rhombohedral IGZO in R3m, #160, substitutional Sn on the In site, modeled as ordered, charge state q = +1 by DFT-HSE06 -> on-site IFC of Sn (softest axis) 17.2 eV/Å², Sn self-force constant in the principal direction of intermediate stiffness 27.7 eV/Å², maximum principal value of the onsite force-constant tensor Φii of the tin atom 27.7 eV/Å²